amorphous InGaZnO4 of low density (5.24 g/cm³), Ga atom (neighbours O at 1.84, 1.85, 1.86 and 1.86 Å; nearest metal In at 3.04 Å; 1.95 Å from the defect) at an O vacancy (charge +2; the missing O was bonded to 2 In, 1 Ga and 1 Zn; nearest metals Zn at 1.9 Å, Ga at 2.0 Å, In at 2.3 Å, In at 3.1 Å and In at 3.6 Å) by r2SCAN (remark: not checked against measurements; a learned potential made the glass; includes a lasting rearrangement of the glass; without the cell's charged background, about 0.2 eV higher per unit of positive charge; with the core hole its sign may differ) => Ga 1s binding energy shift in the initial-state approximation, relative to the Ga mean in the pristine film -0.56 eV, Ga 1s binding energy shift in the initial-state approximation, relative to the same atom without the defect -0.64 eV